First-principles data

With r2SCAN+rVV10+SOC, we obtain for an ultrathin sheet of triclinic ReTe2 (space group P-1, triclinic) (1L nanosheet) an ionization potential (IP) of 4.7 eV.

With optPBE-vdW, we obtain for a (100)-oriented monoclinic YAgSSe surface (space group P21, monoclinic) (t_film = 12.5 Å) an ionization potential (IP) of 5.5 eV.

Calculations on the (010) surface of wolframite-type ScNbO4 (space group P2/c) (17.0 Å film) with HSE06 yield an ionization potential (IP) of 8.0 eV.

With mTASK, we obtain for a (001)-oriented orthorhombic Cs2PdH2 surface (space group Pnnm, orthorhombic) (t_film = 16.3 Å) an ionization potential (IP) of 2.3 eV.

With HSEsol, we obtain for a (010)-oriented orthorhombic PbBrI surface (space group Pnma, orthorhombic) (t_film = 11.2 Å) an ionization potential (IP) of 7.2 eV.

Calculations on a (10-10)-oriented rhombohedral RbTlI2 surface (space group R-3m, rhombohedral) (t_film = 8.7 Å) with HLE16 yield an ionization potential (IP) of 6.2 eV.

With SCAN+rVV10, we obtain for a (11-20)-oriented trigonal MgAs2O6 surface (space group P-31m, trigonal) (t_film = 4.8 Å) an ionization potential (IP) of 8.1 eV.

With r2SCAN, we obtain for a (100)-oriented tetragonal ScGeSe surface (space group P4/nmm, tetragonal) (t_film = 7.3 Å) an ionization potential (IP) of 5.2 eV.

With LDA+U, we obtain for a (10-10)-oriented hexagonal SrNiO3 surface (space group P63mc, hexagonal) (t_film = 18.5 Å) an ionization potential (IP) of 4.3 eV.

Calculations on a (11-20)-oriented trigonal RbScHgBr6 surface (space group P312, trigonal) (t_film = 10.6 Å) with r2SCAN+D3(BJ) yield an ionization potential (IP) of 7.1 eV.

Calculations on a (010) thin film of BeZnS2 (film thickness ~7 Å, {110}-oriented with respect to the parent cubic axes, Se in place of the outermost S) with HSE06 yield an ionization potential (IP) of 6.6 eV.

With LDA, we obtain for a sheet of SnGeS3 (space group P21/c) (2 layers) an ionization potential (IP) of 5.4 eV.

Calculations on a (110)-oriented monoclinic Ta2SnO6 surface (space group C2/m, monoclinic) (t_film = 3.5 Å) with HISS+SOC (remark: doubtful: the cell's symmetry or starting geometry may have kept it from a lower structure) yield an ionization potential (IP) of 7.5 eV.

With BEEF-vdW, we obtain for a (11-20)-oriented trigonal CsCrVCl6 surface (space group P312, trigonal) (t_film = 12.4 Å) an ionization potential (IP) of 5.3 eV.

With LDA+U, we obtain for the (010) surface of CsZnAs (space group C2/m) (10.4 Å film) an ionization potential (IP) of 3.6 eV.

With PBEsol, we obtain for the (010) surface of Sc2TiO5 (space group Cmcm) (10.2 Å film) an ionization potential (IP) of 6.9 eV.

Calculations on a (010)-oriented orthorhombic Sc2Ga3AlN6 surface (space group Cmmm, orthorhombic) (t_film = 6.4 Å) with sX-LDA yield an ionization potential (IP) of 4.3 eV.

With optB88-vdW, we obtain for the (010) surface of Ag2CdSiS3Te (space group Cm) (11.8 Å film) an ionization potential (IP) of 5.7 eV.

Calculations on the (0001) surface of HoH3O3 (space group P63/m) (3.5 Å film) with mTASK yield an ionization potential (IP) of 3.6 eV.

With PBEsol, we obtain for the (100) surface of CdZn2O3 (space group I-4m2) (5.0 Å film) an ionization potential (IP) of 5.6 eV.

With HSE06, we obtain for a sheet of PbO (space group P63mc) (2 layers) (remark: doubtful) an ionization potential (IP) of 4.9 eV.

With HSE06, we obtain for a (001)-oriented tetragonal YAgSe2 surface (space group P-421m, tetragonal) (t_film = 12.8 Å) an ionization potential (IP) of 5.8 eV.

Calculations on Bi substituting for Mo (site 3 of 3) in a sheet of W2Mo3S2Se8 (1 in 6) with SCAN+rVV10 yield an ionization potential (IP) of 5.1 eV.

Calculations on a (001)-oriented monoclinic BaTeSe2 surface (space group C2/c, monoclinic) (t_film = 14.4 Å) with PBEsol yield an ionization potential (IP) of 4.8 eV.